Computed values

DFT-r2SCAN predicts that diffusion of the pair of substitutional Al and a vacancy on Si sites in bulk tetragonal WSi2 (remark: this method missed its lab check) has a migration energy barrier of 0.67 eV.

optB86b-vdW on r2SCAN geometries predicts that vacancy-assisted yttrium migration in NiSi2 (Fm-3m, No. 225) (occupying the Ni lattice site, associated with a missing Ni atom) (remark: not checked against measurements; activation energies built on it missed their lab check) has a barrier to long-range 3D migration of 3.06 eV and a highest saddle-point energy for solute jumps, relative to the most stable solute–vacancy pair of 3.05 eV.